formula & space group & functional & remark & double-layer capacitance (RPBE) [μF/cm²] & DFT-RPBE potential of zero charge (pzc) [V] \\
\hline
AlAu8Ag2 & C2/m & RPBE & on (51−1) & 14.8 & 0.08 \\